At the HSE level, GeBi2Se4 (R-3m) (at 1 GPa) shows a calculated Eg of 0.76 eV.

According to r2SCAN+SOC, IrTiGe (P-6m2) (uniaxially strained by +1.5% along [0001], zero transverse strain) has a density of states within about 0.2 eV of the Fermi energy of 0.691 states/eV per atom, a mean Fermi velocity ⟨vF⟩ of 3.954 10⁵ m/s, a strain energy of 3.545 meV/atom and an axial stress under uniaxial loading (tensile positive) of 4.846 GPa.

At the BEEF-vdW level, Al5Ru3 (P-6m2) (remark: doubtful) shows a density of states within about 0.2 eV of the Fermi energy of 0.514 states/eV per atom.

According to HSE06+BSE, TaInO4 (C2/m) has a lowest direct exciton binding energy of 0.772 eV and a n at 589 nm including e–h interaction of 2.033.

At the PET-OMAD-S (machine-learned potential) level, In3Al2As2NP2 (Cm) shows a bulk modulus of 74 GPa.

According to MGGAC, HfLi2I6 (P-31m) (remark: doubtful) has a hole effective mass (harmonic mean over directions) of 0.806 m_e.

At the GGA-PBEsol level, KCsGeCl6 (F-43m) shows a cell volume per atom of 27.7 Å³ per atom.

At the HSE level, Be2Zn3Se5 (R3m) shows a calculated lowest direct band-gap energy E_dir of 3.066 eV.

According to GGA-PBEsol, InScYN3 (I4mm) ((001) biaxial strain, ε = +1.6%) has a strain energy of 5.789 meV/atom and an average in-plane stress (tensile positive) of 4.603 GPa.

According to EV93, AuSrBaP (F-43m) has a Δn (ne − no) of 0.000.

At the HISS level, MoW3S3Se5 (P3m1) (+2% (0001) biaxial strain, out-of-plane dimension fixed) shows a calculated lowest direct band-gap energy E_dir of 0.987 eV.

According to LMBJ, LiRbTe (P-6m2) (remark: doubtful) has a hole effective mass (harmonic mean over directions) of 1.008 m_e.